{"compound": "gaseous CoCl2(PH3)", "system": "name: dichloro(phosphine)cobalt", "method": "PBE0-D3(BJ)//ωB97X-D3(BJ)", "remark": "the doublet is spin-contaminated, so the true gap may differ much", "change in electronic energy from quartet to doublet [eV]": 0.60}
{"compound": "orthorhombic TiSi2 (titanium disilicide)", "space_group": "Fddd", "system": "V_TiV_Si, a < b < c", "method": "RPBE + transition-state theory with r²SCAN vibrations", "remark": "the same calculation in r2SCAN missed its lab check on diffusion in compounds; a lower path may exist", "log10 of the defect diffusion coefficient along the c axis in cm²/s at 300 °C": -14.7}
{"compound": "amorphous InGaZnO4", "system": "O atom (bonded to 2 In and 1 Zn; 3.27 Å from the defect) at an O vacancy holding one H (charge -1; as H on metal; the missing O was bonded to 2 Ga and 2 Zn; nearest metals Zn at 2.0 Å, Ga at 2.0 Å, Zn at 2.0 Å, Ga at 2.4 Å and Zn at 3.3 Å)", "method": "r2SCAN", "remark": "such values missed their lab check; a learned potential made the glass; metals trap two of the electrons, and in HSE06 such forms are almost never as stable as charge +1", "¹⁷O quadrupole coupling C_Q (eQV_zz/h) [MHz]": 4.80, "η_Q": 0.68}
{"compound": "SnO2 (P42/mnm) with P on 6.25% of the Sn sites (1.7×10²¹ cm⁻³)", "system": "periodic array of neutral dopants, at the undoped r2SCAN lattice", "method": "r2SCAN", "remark": "the same calculation in HSE06 missed its lab check", "spin–orbit coupling (SOC) correction to the optical mass for rigid-band filling of the pure host to the same electron density [%]": 0.0}
{"compound": "gaseous Zn(CH2SiMe3)Cl", "system": "name: chloro(trimethylsilylmethyl)zinc", "method": "binary-encounter-Bethe (BEB) theory on Hartree-Fock orbitals with an ωB97M-V threshold", "remark": "not checked against measurements", "total electron-impact ionization cross section at 70 eV [Å²]": 20.0, "total electron-impact ionization cross section at 100 eV [Å²]": 19.4, "total electron-impact ionization cross section at 200 eV [Å²]": 15.4, "total electron-impact ionization cross section at 500 eV [Å²]": 9.20, "total electron-impact ionization cross section at 1000 eV [Å²]": 5.66}
{"compound": "gallium zinc oxide (amorphous, 1 Ga per 2 Zn)", "system": "Ga atom (neighbours O at 1.82, 1.87 and 1.90 Å; nearest metal Zn at 2.74 Å; 2.55 Å from the defect) with the most spin in its sphere at interstitial H (charge 0; as a hydroxyl; nearest metals Ga at 2.4 Å, Zn at 2.5 Å, Ga at 2.6 Å, Zn at 2.7 Å and Zn at 2.8 Å)", "method": "LAK on r²SCAN geometries", "remark": "a learned potential made the glass; this form is never the stable one in HSE06", "s-orbital spin population in the atom's PAW sphere [electrons]": 0.092, "l = 1 projected spin population in the atom's PAW augmentation sphere [electrons]": 0.095, "atomic d spin population ρ_d within the PAW radius [electrons]": 0.010}
{"compound": "hydroxyl-terminated MgO(111) slab with 13.1 bridging OH per nm², modified by substituting Cl for 1.1 OH per nm²", "system": "in-plane supercell area: 0.92 nm2", "method": "r²SCAN+rVV10", "remark": "from a provisional projection", "mean ICOHP of the intact Mg–O back bonds before modification, for surface Mg bonded to 1 Cl of the added atoms [eV]": -1.42, "avg. ICOHP (Mg–O back bonds, intact), after modification, surface Mg bound to 1 added Cl [eV]": -1.45}
{"compound": "gaseous PbI3", "system": "name: lead triiodide", "method": "binary-encounter-Bethe (BEB) theory on Hartree-Fock orbitals with an ωB97M-V threshold", "remark": "not checked against measurements; too low, as an outer core shell is left out", "total electron-impact ionization cross section at 70 eV [Å²]": 18.9, "total electron-impact ionization cross section at 100 eV [Å²]": 17.1, "total electron-impact ionization cross section at 200 eV [Å²]": 12.2, "total electron-impact ionization cross section at 500 eV [Å²]": 6.62, "total electron-impact ionization cross section at 1000 eV [Å²]": 3.88}
{"compound": "alpha-quartz silicon(IV) oxide", "space_group": "P3221", "system": "nitrogen substitutional on oxygen, charge +1, spin 1, about C1 symmetry, nucleus: O with 2 Si at 1.59 to 1.63 Å, 2.57 Å from the atom with the most spin", "method": "r²SCAN on HSE06 geometries", "remark": "HSE06, which gave the structure, may spread the hole too far; in a test radical the isotropic part was over 25% off the all-electron value", "¹⁷O Fermi contact term [MHz]": -12.0, "anisotropic part b of the ¹⁷O hyperfine interaction (A∥ = a_iso + 2b) [MHz]": -4.72}
{"compound": "uncovered (0001) face of ruthenium", "system": "surface Ru atom (bonded to H and 9 Ru; level with the adsorbate-free surface's top heavy atom; one of 2 alike) beside intact adsorbed Mo(NMe2)4, areal coverage of 0.99 per square nanometer", "method": "r²SCAN+rVV10", "Ru-H bond distance [angstrom]": 2.05, "d_min(Ru–Ru) [angstrom]": 2.55, "longest Ru–Ru bond length [angstrom]": 2.73}
{"compound": "Si(100)-(2×1) with two Cl atoms per dimer, one at each end", "system": "surface Si atom (bonded to Cl and 3 Si, and to N of the adsorbate; 1.8 Å below the adsorbate-free surface's top heavy atom) beside intact adsorbed BuNH2, areal coverage of 0.85 per square nanometer", "method": "HSE06 ΔSCF on r²SCAN+rVV10 geometries", "Si 2p3/2 core-electron binding energy (CEBE) from the adsorbate-free substrate's vacuum level on a scale anchored to one measured line [eV]": 106.36, "Si 2p3/2 BE shift from the substrate signal [eV]": 1.29}
{"compound": "Nb-substituted β-Ga2O3 (C2/m, Nb on Ga sites, Nb/(Nb+Ga) = 4.17 at.%, 1.6×10²¹ cm⁻³)", "system": "neutral dopant in a periodic supercell, site coordinated by 6 O, undoped r2SCAN lattice parameters, C_s site symmetry, without SOC", "method": "r2SCAN", "remark": "not checked against measurements; dopant states pin the Fermi level, so the carrier count is an estimate", "Nb-projected weight of the conduction-band edge [%]": 12, "minority-spin CBM minus majority-spin CBM [eV]": 0.064}
{"compound": "amorphous HfO2 substrate with 6.7 OH sites per square nanometer bearing the surface-bound MoOCl3 and Cl fragments of a dissociated MoOCl4 molecule", "system": "H2 adsorbed, 1.19 nm² periodic slab, gas held at 10 Pa", "method": "transition-state theory on rev-vdW-DF2//r²SCAN+rVV10", "remark": "not checked against measurements; one patch of a glass that a learned potential made; the precursor's own reaction is doubtful; the reference surface relaxed to a lower form", "log10(equilibrium coverage) of the molecularly adsorbed species at 250 °C, as a fraction of sites and with reactions neglected": -6.7}
{"compound": "hydrogen interstitial (H_i) in a-In-Ga-Zn-O with In:Ga:Zn = 1:3:2", "system": "realization no. 8 of the 168-atom cell", "method": "DD-PBE0 + transition-state theory with r²SCAN prefactors", "remark": "a learned potential made the glass; the activation energy is too high, to judge by measurements", "activation energy of the defect's diffusivity at charge +1, 100 to 400 °C [eV]": 1.16, "log10 of the Arrhenius prefactor of the diffusivity in cm²/s for charge +1 between 100 and 400 °C": -1.6}
{"compound": "gaseous CoClBr2", "system": "name: dibromochlorocobalt", "method": "binary-encounter-Bethe (BEB) theory on Hartree-Fock orbitals with an ωB97M-V threshold", "remark": "not checked against measurements; Hartree-Fock's electronic state may differ from DFT's", "total electron-impact ionization cross section at 12 eV [Å²]": 0.126, "total electron-impact ionization cross section at 15 eV [Å²]": 1.78, "total electron-impact ionization cross section at 20 eV [Å²]": 5.11, "total electron-impact ionization cross section at 30 eV [Å²]": 9.15, "total electron-impact ionization cross section at 50 eV [Å²]": 12.3, "total electron-impact ionization cross section at 70 eV [Å²]": 12.8}
{"compound": "net ALD reaction WCl6(g) + 7/2 SiH3N(CH3)2(g) → WSi2(s) + 7/2 H2(g) + 7/2 HN(CH3)2(g) + 3/2 SiCl4(g)", "method": "rev-vdW-DF2", "remark": "this method missed its lab check, putting depositions too far uphill", "reaction energy from total electronic energies [eV]": -3.87, "Gibbs reaction energy at 200 °C, all gases at 1 bar each [eV]": -5.88, "Gibbs reaction energy at 300 °C, all gases at 1 bar each [eV]": -6.31, "Gibbs reaction energy at 400 °C, all gases at 1 bar each [eV]": -6.74}